1. Sc₂Au₂Zn₃(1 0 0) surface [C2/m], 4.4 Å film: HSE06 workfunction 3.61 eV
2. Ti₅Ni₃(1 1 0) surface [P4/mmm], 10.5 Å film: HSE06 workfunction 3.88 eV
3. La₄Y₄Sc(0 0 1) surface [I4/mmm], 7.6 Å film: GGA-PBEsol workfunction 2.95 eV
4. Ca₃Ni₂Ga₃(0 1 0) surface [C2/m], 8.2 Å film: GGA-PBEsol workfunction 2.76 eV
5. SrFe₂P₂(1 0 1) surface [I4/mmm], 7.1 Å film: GGA-PBEsol workfunction 4.48 eV
6. Hf₃C₂(11-20) surface [R-3m], 9.8 Å film: HISS workfunction 3.29 eV
7. La₅AgZn₄, (110)-oriented film, about 8 Å thick: SOGGA workfunction 3.12 eV
8. LaCu2P2 [P4/nmm], (100) surface, 4.2 Å film: HSE06 workfunction 4.18 eV